Relaxed structures from a DFT study of SiH3(NMe2) adsorbed on bare 4H-SiC(11-20)

They can include metastable forms and reference structures, such as a clean host or a free molecule. Learned potentials proposed many of the starting structures, and made any amorphous part.

A slab (C58H9NSi57), relaxed in r2SCAN+rVV10 with the first 48 atoms held:
125
Lattice="10.6518 0 0 0 10.0683 0 0 0 30" pbc="T T F"
C 5.322 3.176 5
C 10.648 3.176 5
C 0.009 8.21 5
C 5.334 8.21 5
C 3.58 0.685 5.093
C 8.906 0.686 5.093
C 1.751 5.72 5.093
C 7.077 5.72 5.093
Si 0.177 4.915 5.233
Si 5.503 4.915 5.233
Si 5.154 9.95 5.233
Si 10.48 9.95 5.233
Si 3.742 2.418 5.278
Si 9.068 2.418 5.278
Si 1.589 7.452 5.278
Si 6.915 7.453 5.278
Si 2.654 0.008 6.533
Si 7.98 0.009 6.532
C 0.896 0.635 6.545
C 6.222 0.635 6.545
Si 0.884 2.519 6.497
Si 6.21 2.519 6.497
Si 2.677 5.043 6.533
Si 8.003 5.043 6.533
C 4.435 5.669 6.545
C 9.761 5.669 6.545
Si 4.447 7.553 6.497
Si 9.773 7.553 6.497
C 2.646 3.164 6.559
C 7.971 3.164 6.558
C 2.685 8.198 6.559
C 8.011 8.198 6.559
C 3.536 0.614 8.109
C 8.862 0.615 8.109
Si 3.553 2.506 8.117
Si 8.879 2.507 8.117
C 0.009 3.133 8.095
C 5.335 3.133 8.095
Si 0.018 5.021 8.114
Si 5.344 5.021 8.114
C 1.795 5.648 8.109
C 7.121 5.649 8.109
Si 1.778 7.54 8.117
Si 7.104 7.542 8.118
C 5.322 8.167 8.096
C 10.648 8.167 8.095
Si 5.313 10.055 8.114
Si 10.639 10.055 8.114
C 0.888 0.617 9.643
C 6.212 0.618 9.643
Si 0.886 2.512 9.643
Si 6.208 2.516 9.646
C 2.661 3.143 9.644
C 7.986 3.144 9.644
Si 2.673 5.03 9.646
Si 7.989 5.03 9.648
C 9.769 5.651 9.645
Si 4.45 7.541 9.645
Si 9.773 7.545 9.642
C 2.674 8.177 9.643
C 7.998 8.178 9.644
Si 2.665 10.064 9.645
Si 7.988 10.066 9.644
C 4.449 5.648 9.658
C 3.538 0.613 11.181
C 8.866 0.616 11.178
Si 3.557 2.507 11.17
Si 8.88 2.509 11.17
C 0.011 3.133 11.193
C 5.335 3.137 11.193
Si 0.017 5.02 11.172
Si 5.339 5.025 11.214
C 1.795 5.648 11.183
C 7.117 5.648 11.185
Si 1.78 7.54 11.166
Si 7.103 7.538 11.169
C 0 8.167 11.191
C 5.321 8.163 11.194
Si 5.314 10.053 11.171
Si 10.64 10.055 11.17
C 0.9 0.633 12.739
C 6.229 0.638 12.73
C 2.654 3.158 12.725
C 7.976 3.166 12.726
C 9.754 5.668 12.74
C 2.688 8.196 12.729
C 8.018 8.198 12.719
Si 2.661 0.008 12.762
Si 7.98 0.008 12.751
Si 0.893 2.517 12.784
Si 6.212 2.523 12.785
Si 2.687 5.041 12.755
Si 7.985 5.047 12.767
C 4.442 5.659 12.796
Si 4.452 7.542 12.795
Si 9.77 7.55 12.781
Si 3.746 2.414 14.018
Si 9.071 2.419 14
Si 0.168 4.915 14.042
Si 6.935 7.446 14.002
Si 1.576 7.45 13.984
Si 10.482 9.949 14.043
Si 5.157 9.963 14.036
C 3.573 0.669 14.215
C 8.91 0.686 14.196
C 1.748 5.714 14.209
C 7.067 5.715 14.202
C 0.004 3.175 14.293
C 5.341 3.151 14.269
Si 5.426 4.949 14.27
C 0.004 8.208 14.286
C 5.361 8.227 14.267
H 2.751 3.299 15.399
N 4.763 5.155 16.14
H 3.211 6.595 16.157
H 4.839 7.262 16.337
Si 3.622 3.785 16.531
H 6.481 3.988 16.624
C 4.18 6.448 16.627
H 6.668 5.738 16.869
C 5.991 4.894 16.977
H 4.355 2.657 17.126
H 2.668 4.372 17.502
H 4.059 6.398 17.711
H 5.693 4.784 18.023

A slab (C58H9NSi57), relaxed in r2SCAN+rVV10 with the first 48 atoms held:
125
Lattice="10.6518 0 0 0 10.0683 0 0 0 30" pbc="T T F"
C 5.322 3.176 5
C 10.648 3.176 5
C 0.009 8.21 5
C 5.334 8.21 5
C 3.58 0.685 5.093
C 8.906 0.686 5.093
C 1.751 5.72 5.093
C 7.077 5.72 5.093
Si 0.177 4.915 5.233
Si 5.503 4.915 5.233
Si 5.154 9.95 5.233
Si 10.48 9.95 5.233
Si 3.742 2.418 5.278
Si 9.068 2.418 5.278
Si 1.589 7.452 5.278
Si 6.915 7.453 5.278
Si 2.654 0.008 6.533
Si 7.98 0.009 6.532
C 0.896 0.635 6.545
C 6.222 0.635 6.545
Si 0.884 2.519 6.497
Si 6.21 2.519 6.497
Si 2.677 5.043 6.533
Si 8.003 5.043 6.533
C 4.435 5.669 6.545
C 9.761 5.669 6.545
Si 4.447 7.553 6.497
Si 9.773 7.553 6.497
C 2.646 3.164 6.559
C 7.971 3.164 6.558
C 2.685 8.198 6.559
C 8.011 8.198 6.559
C 3.536 0.614 8.109
C 8.862 0.615 8.109
Si 3.553 2.506 8.117
Si 8.879 2.507 8.117
C 0.009 3.133 8.095
C 5.335 3.133 8.095
Si 0.018 5.021 8.114
Si 5.344 5.021 8.114
C 1.795 5.648 8.109
C 7.121 5.649 8.109
Si 1.778 7.54 8.117
Si 7.104 7.542 8.118
C 5.322 8.167 8.096
C 10.648 8.167 8.095
Si 5.313 10.055 8.114
Si 10.639 10.055 8.114
C 0.888 0.617 9.644
Si 0.884 2.511 9.642
Si 6.207 2.507 9.645
C 2.66 3.143 9.643
C 7.983 3.144 9.643
Si 2.669 5.03 9.644
Si 7.992 5.03 9.645
C 4.445 5.652 9.643
C 9.769 5.651 9.643
Si 9.772 7.546 9.643
Si 4.449 7.55 9.646
C 2.671 8.178 9.644
C 7.997 8.178 9.644
Si 2.668 10.064 9.648
Si 7.984 10.065 9.645
C 6.208 0.614 9.657
C 3.54 0.614 11.184
C 8.862 0.614 11.183
Si 3.555 2.503 11.168
Si 8.877 2.506 11.166
C 0.006 3.132 11.191
C 5.336 3.129 11.194
Si 0.017 5.021 11.17
Si 5.343 5.019 11.171
C 1.792 5.649 11.178
C 7.12 5.647 11.181
Si 1.777 7.543 11.17
Si 7.101 7.542 11.17
C 5.322 8.171 11.193
C 10.646 8.167 11.193
Si 5.319 10.059 11.214
Si 10.64 10.055 11.172
C 0.904 0.633 12.739
C 2.64 3.164 12.718
C 7.969 3.162 12.729
C 4.428 5.672 12.73
C 9.758 5.667 12.74
C 2.682 8.2 12.726
C 8.004 8.192 12.726
Si 2.673 0.012 12.766
Si 7.971 0.007 12.756
C 6.215 0.625 12.797
Si 0.888 2.516 12.78
Si 6.206 2.507 12.795
Si 2.677 5.041 12.751
Si 7.997 5.042 12.762
Si 4.445 7.557 12.784
Si 9.765 7.551 12.785
Si 3.723 2.411 14.002
Si 9.083 2.416 13.983
Si 0.176 4.915 14.043
Si 5.5 4.929 14.036
Si 6.911 7.448 14.018
Si 1.587 7.453 13.999
Si 10.491 9.949 14.041
C 3.59 0.681 14.201
C 8.912 0.681 14.207
C 1.748 5.72 14.196
C 7.084 5.703 14.214
C 0.002 3.174 14.286
C 5.296 3.193 14.268
C 0.003 8.209 14.293
C 5.316 8.185 14.269
Si 5.231 9.984 14.271
H 7.892 8.325 15.42
N 5.89 0.119 16.14
H 7.486 1.509 16.167
H 5.876 2.229 16.31
Si 6.994 8.79 16.541
C 6.505 1.399 16.622
H 4.143 9.066 16.625
H 4.002 0.751 16.871
C 4.657 9.958 16.978
H 6.238 7.662 17.105
H 7.93 9.353 17.543
H 6.606 1.359 17.708
H 4.952 9.839 18.024

A slab (C58H9NSi57), relaxed in r2SCAN+rVV10 with the first 48 atoms held:
125
Lattice="10.6518 0 0 0 10.0683 0 0 0 30" pbc="T T F"
C 5.322 3.176 5
C 10.648 3.176 5
C 0.009 8.21 5
C 5.334 8.21 5
C 3.58 0.685 5.093
C 8.906 0.686 5.093
C 1.751 5.72 5.093
C 7.077 5.72 5.093
Si 0.177 4.915 5.233
Si 5.503 4.915 5.233
Si 5.154 9.95 5.233
Si 10.48 9.95 5.233
Si 3.742 2.418 5.278
Si 9.068 2.418 5.278
Si 1.589 7.452 5.278
Si 6.915 7.453 5.278
Si 2.654 0.008 6.533
Si 7.98 0.009 6.532
C 0.896 0.635 6.545
C 6.222 0.635 6.545
Si 0.884 2.519 6.497
Si 6.21 2.519 6.497
Si 2.677 5.043 6.533
Si 8.003 5.043 6.533
C 4.435 5.669 6.545
C 9.761 5.669 6.545
Si 4.447 7.553 6.497
Si 9.773 7.553 6.497
C 2.646 3.164 6.559
C 7.971 3.164 6.558
C 2.685 8.198 6.559
C 8.011 8.198 6.559
C 3.536 0.614 8.109
C 8.862 0.615 8.109
Si 3.553 2.506 8.117
Si 8.879 2.507 8.117
C 0.009 3.133 8.095
C 5.335 3.133 8.095
Si 0.018 5.021 8.114
Si 5.344 5.021 8.114
C 1.795 5.648 8.109
C 7.121 5.649 8.109
Si 1.778 7.54 8.117
Si 7.104 7.542 8.118
C 5.322 8.167 8.096
C 10.648 8.167 8.095
Si 5.313 10.055 8.114
Si 10.639 10.055 8.114
C 0.888 0.616 9.646
Si 0.883 2.511 9.643
Si 6.208 2.506 9.643
C 2.659 3.143 9.643
C 7.984 3.143 9.643
Si 2.668 5.031 9.643
Si 7.993 5.03 9.643
C 4.445 5.652 9.641
C 9.769 5.652 9.643
Si 9.772 7.547 9.644
Si 4.449 7.551 9.643
C 2.67 8.178 9.644
C 7.998 8.178 9.645
Si 7.985 10.066 9.647
C 6.209 0.614 9.658
Si 2.669 10.065 9.651
C 3.542 0.614 11.189
C 8.862 0.613 11.185
Si 3.556 2.503 11.167
Si 8.877 2.504 11.167
C 0.005 3.132 11.191
C 5.337 3.129 11.192
Si 0.016 5.021 11.171
Si 5.343 5.018 11.167
C 1.79 5.65 11.177
C 7.12 5.648 11.179
Si 1.774 7.544 11.17
Si 7.1 7.542 11.168
C 5.323 8.172 11.185
C 10.644 8.167 11.196
Si 5.321 10.06 11.217
Si 10.64 10.055 11.175
C 0.908 0.634 12.742
C 2.639 3.163 12.717
C 7.971 3.162 12.729
Si 2.676 5.042 12.747
C 4.425 5.677 12.719
C 9.758 5.668 12.744
C 2.68 8.201 12.724
C 8.004 8.194 12.737
Si 2.676 0.012 12.773
Si 7.971 0.009 12.763
C 6.216 0.625 12.802
Si 0.887 2.516 12.781
Si 6.208 2.508 12.792
Si 7.999 5.039 12.755
Si 4.443 7.562 12.771
Si 9.766 7.552 12.794
Si 3.719 2.408 13.998
Si 9.084 2.419 13.987
Si 0.18 4.917 14.047
Si 5.486 4.932 14.028
Si 6.875 7.432 13.983
Si 1.592 7.453 14.002
Si 10.492 9.95 14.044
C 3.593 0.677 14.218
C 8.919 0.687 14.202
C 1.753 5.72 14.195
C 7.074 5.704 14.201
C 0.006 3.176 14.288
C 5.286 3.199 14.253
C 0.009 8.21 14.296
C 5.303 8.184 14.259
Si 5.244 9.981 14.291
H 7.674 9.257 16.054
N 5.802 0.18 16.17
H 5.813 2.315 16.229
H 7.406 1.544 16.274
C 6.38 1.485 16.637
H 6.308 8.211 16.576
H 3.432 8.903 16.604
C 6.76 9.196 16.652
H 3.511 1.268 17.138
Si 4.217 10.047 17.092
H 6.386 1.496 17.731
H 7.011 9.406 17.693
H 4.738 9.746 18.453

A slab (C58H9NSi57), relaxed in r2SCAN+rVV10 with the first 48 atoms held:
125
Lattice="10.6518 0 0 0 10.0683 0 0 0 30" pbc="T T F"
C 5.322 3.176 5
C 10.648 3.176 5
C 0.009 8.21 5
C 5.334 8.21 5
C 3.58 0.685 5.093
C 8.906 0.686 5.093
C 1.751 5.72 5.093
C 7.077 5.72 5.093
Si 0.177 4.915 5.233
Si 5.503 4.915 5.233
Si 5.154 9.95 5.233
Si 10.48 9.95 5.233
Si 3.742 2.418 5.278
Si 9.068 2.418 5.278
Si 1.589 7.452 5.278
Si 6.915 7.453 5.278
Si 2.654 0.008 6.533
Si 7.98 0.009 6.532
C 0.896 0.635 6.545
C 6.222 0.635 6.545
Si 0.884 2.519 6.497
Si 6.21 2.519 6.497
Si 2.677 5.043 6.533
Si 8.003 5.043 6.533
C 4.435 5.669 6.545
C 9.761 5.669 6.545
Si 4.447 7.553 6.497
Si 9.773 7.553 6.497
C 2.646 3.164 6.559
C 7.971 3.164 6.558
C 2.685 8.198 6.559
C 8.011 8.198 6.559
C 3.536 0.614 8.109
C 8.862 0.615 8.109
Si 3.553 2.506 8.117
Si 8.879 2.507 8.117
C 0.009 3.133 8.095
C 5.335 3.133 8.095
Si 0.018 5.021 8.114
Si 5.344 5.021 8.114
C 1.795 5.648 8.109
C 7.121 5.649 8.109
Si 1.778 7.54 8.117
Si 7.104 7.542 8.118
C 5.322 8.167 8.096
C 10.648 8.167 8.095
Si 5.313 10.055 8.114
Si 10.639 10.055 8.114
C 0.887 0.617 9.645
C 6.21 0.616 9.644
Si 0.884 2.511 9.644
Si 6.207 2.509 9.644
C 2.66 3.143 9.645
C 7.985 3.144 9.644
Si 2.669 5.03 9.645
Si 7.994 5.031 9.645
C 4.445 5.652 9.644
C 9.771 5.651 9.645
Si 4.449 7.548 9.647
Si 9.774 7.547 9.646
C 2.671 8.177 9.645
C 7.998 8.178 9.646
Si 2.665 10.064 9.647
Si 7.987 10.065 9.644
C 3.537 0.614 11.182
C 8.865 0.613 11.18
Si 3.553 2.504 11.173
Si 8.88 2.505 11.167
C 0.009 3.133 11.195
C 5.333 3.135 11.194
Si 0.019 5.021 11.174
Si 5.343 5.022 11.173
C 1.795 5.649 11.182
C 7.12 5.649 11.181
Si 1.78 7.542 11.175
Si 7.101 7.542 11.174
C 5.322 8.168 11.195
C 10.649 8.166 11.197
Si 5.316 10.058 11.184
Si 10.641 10.055 11.175
C 0.9 0.633 12.746
C 6.217 0.629 12.732
C 2.646 3.165 12.733
C 7.97 3.164 12.725
C 4.436 5.669 12.743
C 9.759 5.668 12.744
C 2.688 8.198 12.733
C 8.008 8.194 12.736
Si 2.667 0.011 12.766
Si 7.971 0.007 12.75
Si 0.887 2.517 12.792
Si 6.209 2.508 12.783
Si 2.679 5.043 12.758
Si 8.001 5.042 12.755
Si 4.455 7.559 12.801
Si 9.769 7.552 12.794
Si 3.734 2.411 14.018
Si 9.069 2.416 13.993
Si 5.504 4.912 14.047
Si 6.903 7.447 14.018
Si 1.591 7.454 14.01
Si 10.479 9.948 14.049
Si 0.176 4.916 14.051
C 3.592 0.681 14.196
C 8.902 0.684 14.2
C 1.749 5.72 14.2
C 7.08 5.71 14.205
Si 5.219 9.985 14.159
C 5.323 3.17 14.297
C 10.645 3.175 14.294
C 0.008 8.21 14.295
C 5.33 8.206 14.296
H 6.153 0.57 15.378
H 7.923 3.876 16.429
Si 6.2 0.977 16.908
H 9.51 1.94 16.945
H 4.861 1.55 17.119
H 6.294 3.77 17.084
C 7.327 3.474 17.257
N 7.436 2.027 17.353
H 6.444 9.709 17.488
H 8.827 0.479 17.667
C 8.78 1.567 17.672
H 7.683 3.932 18.186
H 9.068 1.93 18.665

A slab (C58H9NSi57), relaxed in r2SCAN+rVV10 with the first 48 atoms held:
125
Lattice="10.6518 0 0 0 10.0683 0 0 0 30" pbc="T T F"
C 5.322 3.176 5
C 10.648 3.176 5
C 0.009 8.21 5
C 5.334 8.21 5
C 3.58 0.685 5.093
C 8.906 0.686 5.093
C 1.751 5.72 5.093
C 7.077 5.72 5.093
Si 0.177 4.915 5.233
Si 5.503 4.915 5.233
Si 5.154 9.95 5.233
Si 10.48 9.95 5.233
Si 3.742 2.418 5.278
Si 9.068 2.418 5.278
Si 1.589 7.452 5.278
Si 6.915 7.453 5.278
Si 2.654 0.008 6.533
Si 7.98 0.009 6.532
C 0.896 0.635 6.545
C 6.222 0.635 6.545
Si 0.884 2.519 6.497
Si 6.21 2.519 6.497
Si 2.677 5.043 6.533
Si 8.003 5.043 6.533
C 4.435 5.669 6.545
C 9.761 5.669 6.545
Si 4.447 7.553 6.497
Si 9.773 7.553 6.497
C 2.646 3.164 6.559
C 7.971 3.164 6.558
C 2.685 8.198 6.559
C 8.011 8.198 6.559
C 3.536 0.614 8.109
C 8.862 0.615 8.109
Si 3.553 2.506 8.117
Si 8.879 2.507 8.117
C 0.009 3.133 8.095
C 5.335 3.133 8.095
Si 0.018 5.021 8.114
Si 5.344 5.021 8.114
C 1.795 5.648 8.109
C 7.121 5.649 8.109
Si 1.778 7.54 8.117
Si 7.104 7.542 8.118
C 5.322 8.167 8.096
C 10.648 8.167 8.095
Si 5.313 10.055 8.114
Si 10.639 10.055 8.114
C 0.888 0.617 9.643
Si 0.881 2.514 9.643
Si 6.211 2.509 9.642
C 2.658 3.142 9.642
C 7.988 3.139 9.648
Si 2.668 5.029 9.643
Si 7.993 5.024 9.644
C 4.444 5.652 9.639
C 9.769 5.652 9.643
Si 4.448 7.548 9.641
Si 9.772 7.544 9.643
C 2.67 8.178 9.644
C 7.998 8.179 9.646
Si 7.984 10.066 9.646
C 6.208 0.615 9.657
Si 2.668 10.064 9.651
C 3.532 0.613 11.195
C 8.877 0.622 11.192
Si 3.552 2.505 11.169
Si 8.876 2.522 11.194
C 0.005 3.136 11.185
C 5.333 3.128 11.182
Si 0.016 5.022 11.173
Si 5.341 5.016 11.166
C 1.791 5.649 11.177
C 7.12 5.64 11.18
Si 1.778 7.541 11.172
Si 7.096 7.533 11.167
C 5.32 8.17 11.181
C 10.647 8.164 11.197
Si 10.646 10.05 11.165
Si 5.314 10.057 11.209
C 0.886 0.647 12.736
C 7.985 3.136 12.739
C 2.635 3.157 12.717
Si 2.676 5.036 12.746
C 4.424 5.676 12.719
C 2.676 8.202 12.729
C 8.003 8.191 12.725
Si 7.956 10.065 12.697
Si 2.674 0.015 12.789
C 6.215 0.626 12.783
Si 0.869 2.531 12.78
Si 6.216 2.517 12.775
Si 7.999 5.021 12.76
C 9.759 5.66 12.75
Si 9.763 7.542 12.787
Si 4.444 7.559 12.769
Si 3.724 2.413 14.001
Si 5.495 4.936 14.024
Si 1.594 7.444 14.009
Si 6.898 7.444 14.018
Si 10.516 9.945 14.025
Si 0.177 4.875 14.054
C 3.598 0.68 14.233
C 5.294 3.202 14.232
C 1.74 5.712 14.187
C 7.082 5.707 14.204
C 5.309 8.185 14.242
C 8.853 0.624 14.294
Si 8.923 2.553 14.273
C 10.64 3.135 14.269
C 0.007 8.218 14.301
Si 5.242 9.98 14.274
H 8.22 2.987 15.505
H 7.937 8.403 15.564
Si 8.022 9.903 15.728
N 6.228 0.21 15.966
H 6.355 2.343 16.014
H 5.82 8.257 16.573
C 6.047 1.529 16.658
H 4.985 1.653 16.875
C 5.715 9.265 16.959
H 8.608 0.117 17.059
H 4.654 9.461 17.12
H 6.611 1.514 17.593
H 6.257 9.394 17.898
